DFT (r2SCAN) run on Ti4Mo2Al3 (space group #12) finished: formation energy per atom = -0.28 eV atom⁻¹
DFT (r2SCAN) run on Ni4AuAl3 (space group #123) finished: formation energy per atom = -0.50 eV atom⁻¹
DFT (r2SCAN) run on BaSrCa2 (space group Cm) finished: average QTAIM charge of Ba = 0.48 e, average QTAIM charge of Sr = 0.61 e, average QTAIM charge of Ca = -0.55 e
DFT (r2SCAN) run on Y3Mg3PtCuAu (space group P-6) finished: ρ × λ (worst axis) = 19.5 ×10⁻¹⁶ Ω m²